Q: What does HSE06 give for Co₂Pt₃NiCuAu (P1̄) (remark: doubtful: it includes the strain energy of another functional's geometry)?
A: The ΔE_mix vs. C2/m Co₂Pt₃NiCu₂ and C2/m Co₂Pt₃NiAu₂ is -3.846 meV atom⁻¹.